{"compound": "tetragonal Ga3AsSb2", "space_group": "I-4m2, #119", "system": "-1.5% isotropic strain within the (001) plane", "method": "LAK", "remark": "doubtful", "energy relative to the unstrained cell [meV/atom]": 3.194}
{"compound": "rhombohedral YAlPAs", "space_group": "R3m, #160", "method": "PET-OMAD-S (machine-learned potential)", "volume [Å³/atom]": 26.5}
{"compound": "hexagonal Hf6AlSiC4", "space_group": "P-6m2, #187", "method": "PET-OMat-S (machine-learned potential)", "bulk modulus [GPa]": 168}
{"compound": "tetragonal SrLaGaO4", "space_group": "I4mm, #107", "method": "HSE06@PBE", "theoretical band gap [eV]": 5.24}
{"compound": "monoclinic LaLuS3", "space_group": "C2/m, #12", "method": "MACE-MPA-0 (machine-learned potential)", "bulk modulus [GPa]": 62}
{"compound": "BaSrIn2As2", "space_group": "Pm", "method": "DFT (PBEsol)", "formation energy [eV/atom]": -0.70}
{"compound": "orthorhombic Sb2V2P3Cl3", "space_group": "Pmm2, #25", "method": "DFT (PBEsol)", "formation energy [eV/atom]": -0.22}
{"compound": "Na3As-type Na3Sb", "method": "DFT (PBE)", "bulk modulus [GPa]": 20}